DFT results

MgPtGa5 [P4/mmm]; r²SCAN; position of the reflectivity dip 550 nm; dip reflectivity R_dip 69 %
Zr4C2Se [R-3m, #166]; r²SCAN; plasma frequency 2.14 eV; RMS Fermi velocity 2.96 ×10⁵ m/s; resistivity–mean free path product (ρλ) 37.3 ×10⁻¹⁶ Ω m²; ω_p,min 0.93 eV; largest intraband plasma frequency 2.54 eV; best-axis ρλ 27.3 ×10⁻¹⁶ Ω m²